Computed values

1. low-density amorphous InGaZnO4 (5.53 g/cm³), In atom (bonded to 4 O and 1 H; to 5 O without the defect; 1.90 Å from the defect) at an O vacancy holding one H (charge -1; as H on metal; the missing O was bonded to 1 In and 2 Ga; nearest metals Ga at 1.6 Å, In at 2.1 Å, Ga at 2.5 Å, Zn at 3.4 Å and In at 3.5 Å): r2SCAN (remark: such values missed their lab check, which had only other elements; a learned potential made the glass; metals trap two of the electrons, and in HSE06 such forms are almost never as stable as charge +1; includes a lasting rearrangement of the glass) ¹¹⁵In quadrupolar coupling constant C_Q 186 MHz, asymmetry parameter η of the electric field gradient tensor 0.76
2. amorphous InGaO_x (In/Ga = 3/1), In atom (bonded to 6 O; 2.21 Å from the defect) at an O vacancy (charge +2; the missing O was bonded to 4 In and 1 Ga; nearest metals Ga at 2.2 Å, In at 2.2 Å, In at 2.4 Å, In at 2.5 Å and In at 2.6 Å): r2SCAN (remark: such values missed their lab check, which had only other elements; a learned potential made the glass; includes a lasting rearrangement of the glass) ¹¹⁵In quadrupolar coupling constant C_Q -228 MHz, asymmetry parameter η of the electric field gradient tensor 0.59
3. amorphous In-Ga-Zn oxide (In:Ga:Zn = 4:1:1), In atom (bonded to 5 O and 1 H; to 5 O without the defect; 2.09 Å from the defect) at interstitial H (charge -1; as H on metal; nearest metals In at 1.9 Å, In at 2.1 Å, In at 2.9 Å, In at 3.0 Å and Zn at 3.4 Å): HSE06 on r²SCAN geometries (remark: such values missed their lab check, which had only other elements; a learned potential made the glass; usually not the lowest form at this charge; the sign means little, as η is near 1) ¹¹⁵In quadrupolar coupling constant C_Q -266 MHz
4. amorphous 1:1:2 indium-gallium-zinc oxide, In atom (with a share of the trapped electrons; neighbours O at 2.11, 2.15, 2.42 and 2.63 Å; nearest metal Zn at 2.56 Å; 1.63 Å from the defect) at an O vacancy (charge 0; the missing O was bonded to 1 In and 3 Zn; nearest metals In at 1.6 Å, Zn at 1.8 Å, Zn at 2.3 Å, Zn at 2.4 Å and Ga at 3.6 Å): r2SCAN (remark: such values missed their lab check, which had only other elements; a learned potential made the glass; the sign means little, as η is near 1) ¹¹⁵In quadrupolar coupling constant C_Q 344 MHz, asymmetry parameter η of the electric field gradient tensor 0.92